Computed values

crystal; symmetry; case; method; remark; result
bare germanium (001) wafer surface, 2×1 reconstructed; -; reaction 2 Sb (top layer) → Sb2(g) + a dimer vacancy (desorption of a group V dimer) at the two atoms of one dimer (bare Sb and bare Sb), lateral cell area of 2.56 nm²; HSE06-D3(BJ)//r2SCAN+rVV10; "not checked against measurements; its electronic state is in doubt"; E_rxn to fully separated products 5.92 eV
the reaction HCN* → CH* + N* on Ir(111) precovered with 3.9 C per nm²; -; 1.03 nm² cell; rev-vdW-DF2; "the barrier may be too high, as the path starts above the reactants' lowest state; the layer rearranges into a higher form than its reference, and a lower one may exist; the search may have missed a lower arrangement of the layer"; "TS C···N distance (bond cleavage) 1.73 Å; transition-state imaginary-mode wavenumber with immobile slab atoms, sign dropped 487 cm^-1; net Bader charge on the adsorbate in the activated complex -0.75 e; ΔZPE‡ (forward) -0.06 eV"
free-standing wz-GaN(10-10) (bulk space group P6_3mc, thickness of 6 cation layers); -; 2 by 1 cell, each surface having taken up 1 H2O for every 33 Å²; r2SCAN+rVV10; not checked against measurements; "expansion (+) or contraction (−) of the 1–2 cation layer spacing relative to bulk (numbering starts at the outermost layer, both faces averaged) 0.0 %; expansion (+) or contraction (−) of the 2–3 cation layer spacing relative to bulk (numbering starts at the outermost layer, both faces averaged) -0.2 %; expansion (+) or contraction (−) of the 3–4 cation layer spacing relative to bulk (numbering starts at the outermost layer, both faces averaged) -0.1 %"
germanium-I; -; Ca_Ge, q = -2, Ca displaced from the lattice site on relaxation, similar to a vacancy–interstitial complex, without phonon–carrier scattering; PBEsol (partly with r2SCAN force constants) + T-matrix and Boltzmann transport; "the same calculation in r2SCAN missed its lab check on dopants that give free carriers; from a small supercell, whose images affect the defect strongly; the host's gap nearly or wholly closes in this functional; rough, as an atom is too loosely held to be harmonic; sensitive to a small gap between the defect's levels"; "critical defect concentration for a 10% drop in κL at 300 K 2.7e+18 per cm³; critical defect concentration for a 50% drop in κL at 300 K 4.7e+19 per cm³"
dissociation of adsorbed BO into adsorbed B and O on the Ru/Si-terminated (110) surface of CsCl-type RuSi; -; -; rev-vdW-DF2; the surface itself rearranges; "TS B···O distance (bond cleavage) 2.01 Å; transition-state imaginary-mode wavenumber with immobile slab atoms, sign dropped 302 cm^-1; net Bader charge on the adsorbate in the activated complex -1.83 e; ΔZPE‡ (forward) -0.03 eV"
hydrogenated amorphous silicon carbonitride (SiCN:H) with 39% H (modelled as Si36N22C28H54); -; reaction Si-N + HCl → Si-Cl + H-N of one molecule with one Si-N bond, at one 1.77 Å bond picked for a low transition state, with the attacked Si bonded to 2 N and 2 C, and the leaving N to 1 H and 2 Si at angles of 116° and 118° to the bond, before the molecule comes; r2SCAN+rVV10; the glass is a bond-switching model; "QTAIM charge of the attacked Si center 2.87 e; net Bader charge on the departing N -1.93 e"
CH3-terminated amorphous SiO2 (4.1 Si-CH3 nm⁻²); -; "surface Si atom (bonded to 4 O; 2.1 Å below the surface's top heavy atom; one of 2 alike)"; PBEsol ΔSCF on r2SCAN+rVV10 geometries; "its lab check passed, but had no case like this; one small patch, and a learned potential made the glass"; "silicon 2p3/2 ionisation energy referred to the vacuum level and calibrated against one measured line 107.85 eV; binding energy offset of the silicon 2p3/2 photoemission peak from the substrate's own peak 0.01 eV"
wurtzite AlN with Sc on 25% of the cation sites; -; (0001) film at +2% biaxial strain, one quasi-random Al36Sc12N48 cell, single domain; r2SCAN+rVV10; not checked against measurements; "C11 311 GPa; C12 133 GPa; C13 126 GPa; C33 200 GPa; C44 120 GPa"
c-[C(CH2CH3)(O)CHCHCHCH]* → CH3CH2C(O)CHCHCHCH* on Mo(110); -; -; RPBE//rev-vdW-DF2; not checked against measurements; ΔE_rxn (species adsorbed separately) -0.30 eV
titanium–silver neutral-atom pair in isolation; -; lowest-lying state found, measured from the free-atom dissociation limit; scalar-relativistic Hartree-Fock; not checked against measurements; "interaction energy at a separation of 0.25 Å 10612.5 eV; interaction energy at a separation of 0.3 Å 6958.0 eV; interaction energy at a separation of 0.35 Å 4674.8 eV; interaction energy at a separation of 0.4 Å 3273.3 eV; interaction energy at a separation of 0.45 Å 2362.2 eV; interaction energy at a separation of 0.5 Å 1749.7 eV"
CH3CH2CH3/TiN(100) with mixed N/Ti termination; -; -; optB88-vdW//rev-vdW-DF2; the same calculation in rev-vdW-DF2 missed its lab check on binding energies; "G_ads (harmonic), 10 Pa, 200 °C 0.66 eV; G_ads (harmonic), 10 Pa, 300 °C 0.87 eV; G_ads (harmonic), 10 Pa, 400 °C 1.09 eV"
gas-phase reaction Si(CH3)3(N(CH3)2) + SiH3OH → Si(CH3)3(OSiH3) + HN(CH3)2; -; "second reactant: a molecular model of a lone silanol, in its smallest model; surface modeled: silica"; r2SCAN-D4//ωB97X-D3(BJ); not checked against measurements; ΔrH(298 K) -70.9 kJ/mol
reaction 2 Rh(s) + SiH4(g) → Rh2Si(s) + 2 H2(g); -; -; optB88-vdW//rev-vdW-DF2; not checked against measurements; "E_elec(products) − E_elec(reactants) -2.10 eV; Gibbs reaction energy at 200 °C, all gases at 1 bar each -2.63 eV; Gibbs reaction energy at 300 °C, all gases at 1 bar each -2.73 eV; Gibbs reaction energy at 400 °C, all gases at 1 bar each -2.83 eV"
bare a-Al2O3; -; reaction Al* + 3 HCOOH(g) → Al vacancy holding 3 H + Al(HCOO)3(g) at a top Al atom (originally bonded to 3 O), A = 1.11 nm² per surface cell; r2SCAN+rVV10; "this method missed its lab check on which materials etch; one patch of a glass that a learned potential made"; net reaction energy per atom removed -2.95 eV
indium zinc oxide (amorphous, 1 In per 3 Zn); -; "O atom (bonded to 1 In and 3 Zn; 3.63 Å from the defect) at an O vacancy (charge +2; the missing O was bonded to 1 In and 4 Zn; nearest metals Zn at 2.0 Å, Zn at 2.0 Å, In at 2.3 Å, Zn at 2.8 Å and Zn at 2.9 Å)"; LAK on r2SCAN geometries; "such values missed their lab check; a learned potential made the glass"; ¹⁷O quadrupole coupling constant (C_Q) 2.77 MHz
Si–O bond cleavage in Si(OSiH3)2F-OSiH3 (SiO2 cluster model) by HF2⁻ and NH4⁺ in aqueous solution; -; microsolvated by 3 additional H2O, c(preassociated etchant) = 1 mol/L, associative path; ωB97M-V/SMD//B3LYP-D4; "this method missed its lab check; the change with temperature is unreliable"; "activation free energy at 80 °C (largest rise from the reactants or any earlier minimum) 65.5 kJ/mol; decadic logarithm of the Eyring–Polanyi rate per bond in s⁻¹ at 80 °C with the pre-formed etchant complex at 1 mol dm⁻³ 3.2"
amorphous In-Ga-Zn oxide (In:Ga:Zn = 2:2:1); -; In atom (bonded to 4 O at 2.02 to 2.12 Å), defect-free, quenched sample 3; LAK on r2SCAN geometries; "such values missed their lab check, which had only other elements; a learned potential made the glass"; ¹¹⁵In NMR quadrupolar coupling parameter C_Q 342 MHz
reaction in water of the OH⁻ anion with the silicon nitride model compound Si(OH)3-NH2 to break the Si–N bond; -; no further explicit waters, etchant at 1 mol/L, associative path; ωB97M-V/C-PCM//B3LYP-D4; "this method missed its lab check; in ωB97M-V/SMD it lies below a neighboring minimum, so is no barrier from that side; with so few waters the separated reactants lie too high, so the etchant seems too reactive"; Gibbs free energy of TS2 (Si–N bond cleavage) relative to the separated reactants at 25 °C -29.8 kJ/mol
clean Cu(111); -; "surface Cu atom (bonded to 9 Cu, and to B of the adsorbate; 0.1 Å above the adsorbate-free surface's top heavy atom; one of 3 alike) beside reacted BBr3 (split into BBr2 (on Cu) and Br (on Cu)), at a coverage of 1.14/nm²"; PBEsol ΔSCF on r2SCAN+rVV10 geometries; "its lab check passed, but had no case like this; other products may be lower"; "Cu 2p3/2 BE (vs. EF, one-point calibration to experiment) 932.84 eV; binding energy offset of the copper 2p3/2 photoemission peak from the substrate's own peak 0.03 eV"
an O vacancy holding one H in amorphous In-Ga oxide (In:Ga = 2:1); -; mean over 4 sites with 4 In around the site; HSE; "a learned potential made the glass; not checked against measurements"; ΔE_fill per H from H2 gas, empty vacancy q = +2, filled vacancy q = +1, EF at CBM (negative = energetically favourable) 0.10 eV
gas-phase dissociation AuMe(PMe3) → AuMe + PMe3; -; -; PBE0-D3(BJ)//ωB97X-D3(BJ); not checked against measurements; BDE at 0 K 2.07 eV
cubic nickel monoaluminide; Pm-3m; Cl bound to the Ni vacancy; r²SCAN; "not checked against measurements; the small cell strains the interstitial, raising its energy"; "log10 of the vacancy concentration per host atom required to trap 50% of the Cl at 100 °C -42.7; log10 of the vacancy concentration per host atom required to trap 50% of the Cl at 400 °C -23.9; log10 of the vacancy concentration per host atom required to trap 50% of the Cl at 800 °C -15.3"
amorphous HfO2 with 6.7 OH/nm²; -; "reaction [C6H13S]* + HfCp(NMe2)3 → NMe2* + [C6H13S]Hf(C5H5)(NMe2)2 (HfCp(NMe2)3 = (cyclopentadienyl)tris(dimethylamido)hafnium) at a full inhibitor layer of hexanethiol (bound by HexSH + OH* → C6H13S* + H2O; 4.2 per nm²), less one molecule per cell,, slab cell with a surface area of 1.19 nm²"; rev-vdW-DF2//r2SCAN+rVV10; "not checked against measurements; from a constrained structure, not a true saddle; one patch of a glass that a learned potential made"; "ETS relative to the separated reactants 1.03 eV; activation energy from the adsorbed state 1.86 eV"
bare Ru(0001); -; "reaction Ru(tmm)(CO)3 → C7H5O3Ru* + H* (by C-H scission; Ru(tmm)(CO)3 = tricarbonyl(trimethylenemethane)ruthenium) at a full inhibitor layer of acetylacetone (enol) (bound by Hacac → C5H7O2* + ½ H2; 2.5 per nm²), less one molecule per cell,, 1.57 nm² cell"; rev-vdW-DF2//r2SCAN+rVV10; not checked against measurements; adsorbed-product state energy with respect to the isolated reactants -2.37 eV